DFT results

Cd3(AsO4)2 in R-3m was studied in r2SCAN meta-GGA, where its modulus of rigidity (G) equals 39 GPa and its modulus of elasticity equals 105 GPa.
Within r2SCAN meta-GGA, Al3Cu2 in P-3m1, no. 164 is found to have a modulus of rigidity (G) of 65 GPa and a modulus of elasticity of 165 GPa.
Ru3CeB2 in P6/mmm, no. 191 was studied in r2SCAN meta-GGA, where its modulus of rigidity (G) equals 111 GPa and its modulus of elasticity equals 289 GPa.
BeF2 in I-42d, no. 122 was studied in r2SCAN meta-GGA, where its modulus of rigidity (G) equals 16.1 GPa and its modulus of elasticity equals 34 GPa.
Within r2SCAN meta-GGA, NiLuSi2 in Cmcm, no. 63 is found to have a modulus of rigidity (G) of 69 GPa and a modulus of elasticity of 177 GPa.
Within DFT (PBE), C15 Co2Ta is found to have a modulus of rigidity (G) of 122.6 GPa and a modulus of elasticity of 316 GPa.
Within r2SCAN meta-GGA, alpha-MoGe2 is found to have a modulus of rigidity (G) of 124 GPa and a modulus of elasticity of 301 GPa.
TiLi2O3 in Immm, no. 71 was studied in r2SCAN meta-GGA, where its modulus of rigidity (G) equals 98.5 GPa and its modulus of elasticity equals 238 GPa.